First-principles data

Task: estimate the r²SCAN result for anti-Ruddlesden-Popper Ba4Sb2O.
Answer: hole mass in the heaviest direction 4.78 mₑ, holes' distance to the next band at their edge 0.00 eV, electrons' least distance to the next band, among the states near their edge 0.43 eV, holes' least distance to the next band, among the states near their edge 0.00 eV, distance from the electrons' edge to the other spin's 0.00 eV and distance from the holes' edge to the other spin's 0.00 eV

Task: estimate the r2SCAN+rVV10 result for KCuH2 (I4/mcm, No. 140).
Answer: net moment 0.0 μB/atom

Task: estimate the r²SCAN result for Mg2ZnGa2 (I4/mmm, No. 139).
Answer: density 4.69 g/cm³, energy above competing phases 136 meV/atom, cohesive energy 2.14 eV/atom and states at Fermi level 0.32 per eV per atom

Task: estimate the GGA-PBE result for Ti2Au2Cd5 (I4/mmm).
Answer: net moment 0.0 μB/atom

Q: What does r2SCAN+rVV10 give for RbSn2F5 (Imm2, No. 44)?
A: The volume is 18 Å³/atom.

Task: estimate the r2SCAN+rVV10 result for BaMo3S3 (P63/m, No. 176).
Answer: spin polarisation of the current, negative for the minority spin 0.0 %, root-mean-square Fermi velocity 4.43 10⁵ m/s, lowest plasma frequency of any direction 0.77 eV, resistivity times mean free path 36.7 10⁻¹⁶ Ω m², resistivity times mean free path, along the best axis 14.2 10⁻¹⁶ Ω m² and resistivity times mean free path, along the worst axis 180.8 10⁻¹⁶ Ω m²

Task: estimate the GGA-PBEsol result for Mg8Mo5Pd7 (P4/mmm, No. 123).
Answer: density 7.58 g/cm³ and states at Fermi level 0.52 per eV per atom

Q: What does r2SCAN, of the electrons alone give for LiAl(CN2)2 (Pnnm, No. 58)?
A: The birefringence is 0.548 and the refractive index is 1.867.

Task: estimate the r2SCAN+rVV10 result for SiTeSe (I212121, No. 24).
Answer: mean electron mass 0.51 m_e

Q: What does r²SCAN give for RbRh2P2 (I4/mmm, No. 139)?
A: The resistivity at 300 K of a square wire 8 nm wide in r2SCAN is 27.2 μΩ cm.

Task: estimate the HSE result for ZnZr(BO3)2 (R-3, No. 148).
Answer: computed least direct gap 5.90 eV

Q: What does HSE give for RaSrPbF6 (Imm2, No. 44)?
A: The computed least direct gap is 6.71 eV, the density is 6.33 g/cm³ and the energy above competing phases is 19 meV/atom.